1. YLuAgO₂ (No. 107): MACE-MPA-0 (machine-learned potential) elastic stiffness c44 19.09 GPa, Poisson's ratio from the Hill-averaged bulk and shear moduli 0.285, longitudinal sound velocity vl (polycrystalline) 3.823 km s⁻¹, polycrystalline transverse sound velocity 2.095 km s⁻¹, Debye temperature ΘD from the average sound velocity 265.1 K
2. BaEu₄Li (No. 123): SevenNet-l3i5 (machine-learned potential) elastic stiffness c44 8.54 GPa, Poisson's ratio from the Hill-averaged bulk and shear moduli 0.248, longitudinal sound velocity vl (polycrystalline) 1.903 km s⁻¹, polycrystalline transverse sound velocity 1.101 km s⁻¹, Debye temperature ΘD from the average sound velocity 102.6 K
3. Ta₅Cr (No. 123): MACE-MPA-0 (machine-learned potential) elastic stiffness c44 48.27 GPa, Poisson's ratio from the Hill-averaged bulk and shear moduli 0.384, longitudinal sound velocity vl (polycrystalline) 4.381 km s⁻¹, polycrystalline transverse sound velocity 1.899 km s⁻¹, Debye temperature ΘD from the average sound velocity 247.7 K
4. Hf₃V₃C₅N (No. 123): MACE-MPA-0 (machine-learned potential) elastic stiffness c44 127.0 GPa, Poisson's ratio from the Hill-averaged bulk and shear moduli 0.238, longitudinal sound velocity vl (polycrystalline) 6.989 km s⁻¹, polycrystalline transverse sound velocity 4.097 km s⁻¹, Debye temperature ΘD from the average sound velocity 610.4 K
5. KTlPb₂Cl₆ (No. 146): PET-MAD-S 1.6 (machine-learned potential) elastic stiffness c44 7.96 GPa, Poisson's ratio from the Hill-averaged bulk and shear moduli 0.380, longitudinal sound velocity vl (polycrystalline) 2.593 km s⁻¹, polycrystalline transverse sound velocity 1.142 km s⁻¹, Debye temperature ΘD from the average sound velocity 119.0 K
6. HfLi₃CuZn (No. 160): PET-OMat-S (machine-learned potential) elastic stiffness c44 28.92 GPa, Poisson's ratio from the Hill-averaged bulk and shear moduli 0.273, longitudinal sound velocity vl (polycrystalline) 3.926 km s⁻¹, polycrystalline transverse sound velocity 2.193 km s⁻¹, Debye temperature ΘD from the average sound velocity 296.8 K
7. FePd₃Al₄ (No. 123): SevenNet-0 (machine-learned potential) elastic stiffness c44 48.74 GPa, Poisson's ratio from the Hill-averaged bulk and shear moduli 0.389, longitudinal sound velocity vl (polycrystalline) 5.183 km s⁻¹, polycrystalline transverse sound velocity 2.210 km s⁻¹, Debye temperature ΘD from the average sound velocity 309.8 K
8. CsClF₆ (No. 166): PET-MAD-S 1.6+D3(BJ) (machine-learned potential) elastic stiffness c44 9.69 GPa, Poisson's ratio from the Hill-averaged bulk and shear moduli 0.343, longitudinal sound velocity vl (polycrystalline) 2.636 km s⁻¹, polycrystalline transverse sound velocity 1.288 km s⁻¹, Debye temperature ΘD from the average sound velocity 167.3 K
9. CsAgI₂ (No. 129): PBEsol elastic stiffness c44 2.34 GPa
10. Ti4ZnAlN2 (P-6m2): PET-OMat-S (machine-learned potential) elastic stiffness c44 88.66 GPa, Poisson's ratio from the Hill-averaged bulk and shear moduli 0.223, longitudinal sound velocity vl (polycrystalline) 7.218 km s⁻¹, polycrystalline transverse sound velocity 4.309 km s⁻¹, Debye temperature ΘD from the average sound velocity 599.9 K
11. Sc₃Ru₂Au (No. 123): SevenNet-0 (machine-learned potential) elastic stiffness c44 34.95 GPa, Poisson's ratio from the Hill-averaged bulk and shear moduli 0.392, longitudinal sound velocity vl (polycrystalline) 4.709 km s⁻¹, polycrystalline transverse sound velocity 1.985 km s⁻¹, Debye temperature ΘD from the average sound velocity 256.6 K
12. ScHfRuCu (No. 216): PBEsol elastic stiffness c44 66.49 GPa, free-carrier plasma energy averaged over all directions 4.707 eV, ρ0λ averaged over transport directions 11.11 10⁻¹⁶ Ω m², Poisson's ratio from the Hill-averaged bulk and shear moduli 0.349, longitudinal sound velocity vl (polycrystalline) 4.726 km s⁻¹, polycrystalline transverse sound velocity 2.276 km s⁻¹